The (101) surface of Rb2BeSe2 in Ibam was studied in r2SCAN+rVV10, where its surface energy equals 0.33 J/m².
HfCuKSe3(001) surface in Cmcm was studied in DFT (r2SCAN), where its surface energy equals 0.41 J/m².
Within DFT (r2SCAN), the (0001) surface of Ba8Hf3Ta4O24 in P-3m1 is found to have a surface energy of 0.68 J/m².
ordered Mg0.75Zn0.25O(001) surface in P4/mmm was studied in DFT (r2SCAN), where its surface energy equals 0.98 J/m².
Sn4Nb9C6(0001) surface in R-3m was studied in r2SCAN+rVV10, where its surface energy equals 0.45 J/m².
Within r2SCAN+rVV10, AlZnPt2(112) surface in P4/mmm is found to have a surface energy of 1.81 J/m².
Within r2SCAN+rVV10, cadmium diarsenide(411) surface in I4122 is found to have a surface energy of 0.70 J/m².
silver tellurite(011) surface in P21/c was studied in DFT (r2SCAN), where its surface energy equals 0.31 J/m².
The (101) surface of Sr7Ge2Te3 in C2/m was studied in r2SCAN+rVV10, where its surface energy equals 0.51 J/m².
Within DFT (r2SCAN), Ga2CaTe4(101) surface in I-4 is found to have a surface energy of 0.26 J/m².
Within DFT (r2SCAN), Mg5Lu6Ge5O24(100) surface in I-42d (remark: may be polar) is found to have a surface energy of 1.76 J/m².
Within DFT (r2SCAN), the (001) surface of LiFe2Ir4Ga in P4/mmm is found to have a surface energy of 2.07 J/m².
The (130) surface of Ba3Sr9Bi4Br12 in Pmmm was studied in DFT (r2SCAN), where its surface energy equals 0.38 J/m².
Within DFT (r2SCAN), the (123) surface of K2HgCd2Te4 in Ibam is found to have a surface energy of 0.21 J/m².
The (102) surface of Zn2AlPN4 in I-4 was studied in DFT (r2SCAN), where its surface energy equals 2.30 J/m².
Within r2SCAN+rVV10, Sc23GdTe12S24(010) surface in Pmm2 is found to have a surface energy of 0.55 J/m².
The (0001) surface of La8Rh7 in P-3m1 was studied in DFT (r2SCAN), where its surface energy equals 0.98 J/m².
The (111) surface of TaPt5Al in P4/mmm was studied in DFT (r2SCAN), where its surface energy equals 2.07 J/m².
Within r2SCAN+rVV10, OsAsSe(001) surface in P21/c is found to have a surface energy of 1.49 J/m².
Within DFT (r2SCAN), TiAlLaBaO6(011) surface in Pmmm is found to have a surface energy of 1.33 J/m².
Within DFT (r2SCAN), the (20-21) surface of MgRh2Ga in P63/mmc is found to have a surface energy of 1.56 J/m².
Ta2LuC3(131) surface in C2/m was studied in DFT (r2SCAN), where its surface energy equals 1.53 J/m².
TiHg2Te4(001) surface in I-4 was studied in r2SCAN+rVV10, where its surface energy equals 0.25 J/m².
Within r2SCAN+rVV10, the (20-3) surface of Bi2MgTe4 in C2/m is found to have a surface energy of 0.40 J/m².